Calculations on Cu1 S2 Y1 [#156] with SevenNet-0+D3(BJ) (machine-learned potential) yield a lowest ω_opt(Γ) (< 0 if imaginary) of 89.90 cm^-1.
Calculations on ScGe2 (scandium digermanide) [#63] (+1% biaxial strain in the (001) plane) with HSE12s yield a lowest ω_opt(Γ) (< 0 if imaginary) of 84.94 cm^-1.